NbFeNi$_2$ (I4/mmm) / PBEsol / electronic density of states near the Fermi level (within about 0.4 eV): 0.808 states/eV per atom / spin polarisation of the electronic states near the Fermi level: -46.97 % / largest atomic spin magnetic moment: 1.702 Bohr magnetons
La$_2$NiGeO$_6$ (C2/m), $\mathrm{Al_{Ge}}$ defect, 1 out of 4 / r2SCAN+rVV10 (remark: not the ground state; doubtful: it includes the strain energy of another functional's geometry) / substitutional energy: -2.51 eV
Cd3AsCl2Br (Pm), neutral Cl interstitial, 28-atom cell / HSE06 (remark: doubtful: a hybrid seldom loses a moment, so this one has probably kept a false state from its start) / calculated largest spacing between adjacent energy levels near the Fermi level: 1.470 eV / calculated energy gap between occupied and unoccupied states: 0.000 eV / cell spin magnetic moment: 0.000 Bohr magnetons / largest atomic spin magnetic moment: 0.000 Bohr magnetons
CdZn3S2Te2 (Pm) / HSE06 / lattice constant a: 7.219 angstrom / unit-cell parameter b: 4.174 angstrom / length of lattice vector c: 7.250 angstrom
CaFe$_2$SiP (I4mm), $\mathrm{Si_{Fe}}$ (q = 0) defect, 25-atom supercell, referenced to the pure elements / LDA (remark: doubtful: it includes the strain energy of another functional's geometry) / defect formation enthalpy ΔH$_f$: 1.67 eV
ordered Ta$_{0.75}$Nb$_{1.25}$N$_3$ (Pm) / GAM (remark: doubtful: the cells may differ in a second way, such as a distortion that only some of them made, so their differences needn't come from the stated change) / electronic density of states near the Fermi level (within about 0.4 eV): 0.255 states/eV per atom
VNbO4 (Pmma), Co substituting for V, 1 in 4 / PBEsol (remark: doubtful: the moment doesn't fit the electron count, so bands are partly filled on this k-mesh) / electronic density of states near the Fermi level (within about 0.4 eV): 0.404 states/eV per atom / spin polarisation of the electronic states near the Fermi level: 13.07 % / cell spin magnetic moment: 5.794 Bohr magnetons / largest atomic spin magnetic moment: 2.099 Bohr magnetons
pyrochlore lutetium stannate, $\mathrm{Ca_{Lu}}$ defect, 1 out of 8 / r2SCAN+D3(BJ)-ATM (remark: doubtful: the moment doesn't fit the electron count, so bands are partly filled on this k-mesh) / calculated largest spacing between adjacent energy levels near the Fermi level: 3.504 eV / calculated energy gap between occupied and unoccupied states: 0.000 eV